DFT results

crystal; system; theory; remark; energy change on moving the solute from a substitutional site in bulk Mo to the most stable segregation site [eV]
Al at the Σ5 (001) twist grain boundary in bcc Mo; one solute atom per 0.99 nm²; DFT-PBEsol; the same calculation in r2SCAN missed its lab check; -0.21